First-principles data

Q: What does DFT-LDA give for Hf8C3As2N3 (P-3m1) (remark: doubtful: it includes the strain energy of another functional's geometry)?
A: The energy of formation is -1.44 eV/atom.

Q: What does vdW-DF-C09 give for tetragonal Ru3ZnSi2 (P4/mmm, #123) (remark: doubtful: it includes the strain energy of another functional's geometry)?
A: The energy of formation is -0.46 eV/atom.

Task: estimate the SevenNet-0 (machine-learned potential) result for orthorhombic Ni10Si2SeS3 (Amm2, #38) (remark: doubtful: it includes the strain energy of another functional's geometry).
Answer: energy of formation -0.41 eV/atom

Q: What does HSE give for tetragonal Ta5Nb4Ru (P4/mmm, #123) (remark: doubtful: it includes the strain energy of another functional's geometry)?
A: The energy of formation is -0.15 eV/atom.